Computed values

| compound | symmetry | system | theory | remark | result |
|---|---|---|---|---|---|
| SrYGaGeO<sub>6</sub> | Pc, monoclinic | interstitial hydrogen | the study of a defect in HSE06 (on r2SCAN+rVV10's structures) | - | depth of the hydrogen interstitial donor level below the conduction band edge, from HSE06 0.17 eV; acceptor transition level of the defect above the valence band maximum (HSE06) 4.52 eV; deepest defect level from the nearest band edge (HSE06) 0.17 eV |
| LiGdMg<sub>2</sub>(BF<sub>4</sub>)<sub>8</sub> | P-1, triclinic | - | r2SCAN+rVV10 | the magnetic order is undecided | largest atom-resolved magnetic moment 6.84 Bohr magnetons; net magnetization 0.17 T; energy change from FM to the most stable non-FM ordering 0.0 meV per magnetic atom |
| CuHgTeI | Pmma, orthorhombic | (0 1 1) face | r2SCAN+rVV10 | - | specific surface energy 0.28 J m-2 |
| Dy<sub>2</sub>NH<sub>2</sub> | P-3m1, trigonal | - | r2SCAN+rVV10 | - | ΔE<sub>f</sub> -1.32 eV per atom |